Calculated properties

| Compound | Case | Theory | Remark | Initial-state chemical shift of the O 1s binding energy from its mean in the defect-free film [eV] | Change in the atom's initial-state O 1s binding energy on introducing the defect [eV] |
|---|---|---|---|---|---|
| amorphous oxide of In and Zn in the atomic ratio 5:1 | O atom (neighbours In at 1.99 Å (which has 4 O), In at 2.15 Å (5 O), In at 2.21 Å (5 O); 1.94 Å from the defect) at an O vacancy (charge +2; the missing O was bonded to 3 In; nearest metals In at 1.9 Å, In at 2.0 Å, In at 2.2 Å, In at 3.7 Å and In at 3.9 Å) | DFT (r2SCAN) | not checked against measurements; a learned potential made the glass; without the cell's charged background, about 0.2 eV higher per unit of positive charge; with the core hole its sign may differ | 0.43 | 0.74 |
| amorphous oxide of In and Ga in the atomic ratio 1:5 | O atom (bonded to 1 In and 2 Ga; 3.92 Å from the defect) at an O vacancy holding one H (charge -1; as H on metal; the missing O was bonded to 1 In and 2 Ga; nearest metals In at 1.8 Å, Ga at 2.0 Å, Ga at 2.2 Å, Ga at 3.3 Å and Ga at 3.5 Å) | DFT (r2SCAN) | not checked against measurements; a learned potential made the glass; metals trap two of the electrons, and in HSE06 such forms are almost never as stable as charge +1; without the cell's charged background, about 0.2 eV higher per unit of positive charge; with the core hole its sign may differ | 0.47 | -0.18 |
| amorphous oxide of In and Zn in the atomic ratio 1:5 | O atom (bonded to 1 In and 3 Zn; 3.36 Å from the defect) at interstitial H (charge +1; as a hydroxyl; nearest metals Zn at 2.4 Å, Zn at 2.5 Å, Zn at 2.5 Å, Zn at 2.6 Å and In at 2.7 Å) | DFT (r2SCAN) | not checked against measurements; a learned potential made the glass; without the cell's charged background, about 0.2 eV higher per unit of positive charge; with the core hole its sign may differ | -0.47 | -0.26 |
| amorphous In-Ga-Zn oxide (In:Ga:Zn = 3:2:1) | O atom (bonded to 2 In, 1 Ga and 1 Zn; to 2 In and 1 Ga without the defect; 2.81 Å from the defect) at an O vacancy with one H 6.8 Å away (charge +1; as H on metal; the missing O was bonded to 2 In, 1 Ga and 1 Zn; the metals nearest to the vacant site are Zn at 1.9 Å, In at 1.9 Å, Ga at 2.3 Å, In at 2.5 Å and In at 3.4 Å) | DFT (r2SCAN) | not checked against measurements; a learned potential made the glass; includes a lasting rearrangement of the glass; without the cell's charged background, about 0.2 eV higher per unit of positive charge; with the core hole its sign may differ | 0.08 | 0.33 |
| amorphous In-Ga-Zn oxide (In:Ga:Zn = 3:1:2) | O atom (bonded to 2 In, 1 Ga and 1 Zn; 3.82 Å from the defect) at interstitial H (charge -1; as a hydroxyl; nearest metals Zn at 2.6 Å, In at 2.8 Å, Ga at 2.8 Å, In at 2.8 Å and Zn at 2.9 Å) | DFT (r2SCAN) | not checked against measurements; a learned potential made the glass; it may ionize in a larger cell; metals trap two of the electrons, and in HSE06 such forms are almost never as stable as charge +1; without the cell's charged background, about 0.2 eV higher per unit of positive charge; with the core hole its sign may differ | 0.10 | -0.09 |
| a-InGaZnO (In:Ga:Zn = 1:4:1) | O atom (bonded to 2 Ga and 1 Zn; 2.67 Å from the defect) at an O vacancy holding one H (charge -1; as H on metal; the missing O was bonded to 1 In, 1 Ga and 1 Zn; nearest metals Ga at 1.5 Å, In at 1.8 Å, Zn at 2.3 Å, In at 3.4 Å and Ga at 3.6 Å) | DFT (r2SCAN) | not checked against measurements; a learned potential made the glass; metals trap two of the electrons, and in HSE06 such forms are almost never as stable as charge +1; without the cell's charged background, about 0.2 eV higher per unit of positive charge; with the core hole its sign may differ | -0.17 | -0.14 |
| non-crystalline InGaZnO$_{4}$ formed by cooling at 270 kelvin per picosecond | O atom (bonded to 1 In, 1 Ga and 2 Zn; 2.62 Å from the defect) at an O vacancy with one H 4.0 Å away (charge +1; as H on metal; the missing O was bonded to 1 In and 2 Zn; the metals nearest to the vacant site are Zn at 1.8 Å, In at 2.2 Å, Zn at 2.3 Å, In at 2.8 Å and Ga at 3.1 Å) | DFT (r2SCAN) | not checked against measurements; a learned potential made the glass; includes a lasting rearrangement of the glass; without the cell's charged background, about 0.2 eV higher per unit of positive charge; with the core hole its sign may differ | 0.23 | -0.13 |
| amorphous In-Ga oxide (In:Ga = 3:1) | O atom (bonded to 3 In; 3.87 Å from the defect) at an O vacancy (charge +2; the missing O was bonded to 3 In and 1 Ga; nearest metals In at 2.0 Å, In at 2.0 Å, Ga at 2.2 Å, In at 2.6 Å and Ga at 3.7 Å) | DFT (r2SCAN) | not checked against measurements; a learned potential made the glass; without the cell's charged background, about 0.2 eV higher per unit of positive charge; with the core hole its sign may differ | -0.60 | -0.10 |